DFT results

r2SCAN+rVV10 run on YbSrCs2As2 (#115) finished: mean atomic volume = 38.0 A^3/atom
HSE06 run on CuPtSb (#64) finished: theoretical E_gap = 0.00 eV
r2SCAN+rVV10 run on MoZnTeO6 (#18) finished: elastic tensor component C11 = 177 GPa, elastic tensor component C12 = 83.4 GPa, elastic tensor component C13 = 36.2 GPa, elastic tensor component C22 = 156 GPa, elastic tensor component C23 = 20.0 GPa, elastic tensor component C33 = 87.5 GPa
r²SCAN run on calcium-intercalated graphite (CaC6) finished: carbon 2p occupation number per atom = 3.0, occupied C 2p band center relative to the Fermi level = -7.91 eV
r²SCAN run on Ga3InSr2 (#8) finished: elastic tensor component C11 = 91.5 GPa, elastic tensor component C12 = 29.3 GPa, elastic tensor component C13 = 16.3 GPa, elastic tensor component C22 = 82.6 GPa, elastic tensor component C23 = 24.1 GPa, elastic tensor component C33 = 90.2 GPa
r2SCAN+rVV10 run on Au(H5O2)(NO3)4·H2O (C2/c) finished: oxygen 2p occupation number per atom = 4.5, occupied O 2p band centre relative to the VBM = -3.51 eV
r2SCAN+rVV10 shifted to the HSE06 gap run on Zr2MgK2S6 (#12) finished: long-wavelength index of refraction = 2.36, clamped-ion dielectric permittivity ε(∞) = 5.55, index of refraction n for 589 nm light = 2.56, double refraction at long wavelengths = 0.219, optical anisotropy Δn (589 nm) = 0.329, direct-transition absorption onset at α = 1 × 10⁴ cm⁻¹ = 3.11 eV
r2SCAN+U run on CuSbAsO6 (C2/c) finished: copper 3d occupation number per atom = 9.2, occupied Cu 3d band centre relative to the VBM = -3.35 eV, antimony 5s occupation number per atom = 0.7, occupied Sb 5s band centre relative to the VBM = -8.25 eV, antimony 5p occupation number per atom = 1.1, occupied Sb 5p band centre relative to the VBM = -4.81 eV
r²SCAN run on IrFeCuS4 (#74) finished: Fermi-level density of states g(EF) in the presence of SOC = 0.22 per eV per atom, E_coh with spin-orbit coupling = 4.28 eV per atom
r2SCAN shifted to the HSE06 gap run on UTl6O12 (#148) finished: RI at 589 nm (polarization ⊥ c) = 2.62, c-axis refractive index at 589 nm = 2.48
r²SCAN run on SnIn3Au2 (#160) finished: mean atomic volume = 24.1 A^3/atom
r2SCAN+rVV10 run on PuBrCl3 (#63) finished: energy above the ground-state hull = 59 meV/atom, atomisation energy per atom = 3.78 eV per atom, theoretical density = 4.75 g/cm3, ΔEf with SOC = -1.974 eV per atom